compound	system	method	remark	distance from the attacked Si to the leaving O [Å]	distance from the attacked Si to the molecule's O [Å]	distance from the molecule's O to the transferred H [Å]	distance from the leaving O to the transferred H [Å]
porous organosilicate glass (SiCOH) with two methyl groups to three Si (modelled as Si27C18O45H54)	reaction Si-O + H2O → Si-OH + H-O of one molecule with one Si-O bond, at one 1.61 Å bond picked for a low transition state, with the attacked Si bonded to 4 O, and the leaving O to 2 Si at an angle of 148° to the bond, in the product	r2SCAN+rVV10	the glass is a bond-switching model	3.06	1.62	3.06	0.98